Simulation summary

r2SCAN+rVV10 predicts that Mn₁₂As₃NTe₆ in Cm, no. 8 has a magnetic moment per atom of 0.00 Bohr magnetons per atom.

r2SCAN gives Zr₂Ni₆Al₅ in Pm3̄, no. 200 a magnetic moment per atom of 0.00 Bohr magnetons per atom.